- CaScAu2Ga2 [P-3m1]: r2SCAN meta-GGA volume-normalized absorption cross section of a small nanosphere in water (400–700 nm) 16 μm²/μm³, volume-normalized absorption cross section of a small nanosphere in water (700–1350 nm) 7.6 μm²/μm³
- K₂Cd₃O₄ [C2/c, monoclinic]: r2SCAN meta-GGA electron density-of-states effective mass 0.32 mₑ, conduction band effective density of states Nc at 300 K 4.5e+18 cm^-3, spacing of the two lowest CBs 2.89 eV, hole effective mass mp* 3.4 mₑ, density of states effective mass of holes 4.5 mₑ, effective DOS Nv (T = 300 K) 2.4e+20 cm^-3
- Ir [P42/mnm], 193Ir Mössbauer spectrum: r2SCAN meta-GGA isomer shift at Ir nuclei with respect to a metallic Ir absorber 0.08 mm/s
- RhPd2Pt6 [C2/m]: r2SCAN meta-GGA volume-normalized absorption cross section of a small nanosphere in water (400–700 nm) 11 μm²/μm³, volume-normalized absorption cross section of a small nanosphere in water (700–1350 nm) 1.4 μm²/μm³
- FePd₆Bi [Fm3̄m, cubic]: r2SCAN meta-GGA modulus of rigidity (G) 57.0 GPa, Young's modulus E 153 GPa, Poisson ratio (ν) 0.34, volumetric mass density 11.9 g/cc, bulk modulus −V(∂P/∂V) 163 GPa, universal anisotropy 0.55
- K₂NpO₂Cl₄ [C2/m, monoclinic]: r2SCAN+U atomic volume 25.0 Å^3/atom
- La₂AgIn₃ [Cm, monoclinic]: r2SCAN meta-GGA avg. Bader vol. (La) 25.5 Å3, avg. Bader vol. (Ag) 26.2 Å3, avg. Bader vol. (In) 29.1 Å3
- Tl₂Pb₃I₈ [C2/m, monoclinic]: r2SCAN+rVV10 atomic volume 45.5 Å^3/atom
- LaRhP [P2₁3, cubic]: r2SCAN meta-GGA number of 3p electrons per phosphorus atom in filled states 3.5, band center ε_3p − EF of occupied P states -3.98 eV
- OsAl [Pm3̄m, cubic]: r2SCAN meta-GGA Im ε_inter at ħω = 3 eV 5.4, Im ε_inter at ħω = 5 eV 11
- AgCuF₅ [P1̄, triclinic]: r2SCAN meta-GGA average electron effective mass 2.50 mₑ
- CuAsO₄ [C2/c, monoclinic]: r2SCAN meta-GGA average Bader charge of Cu 1.39 e, average Bader charge of As 2.81 e, average Bader charge of O -1.05 e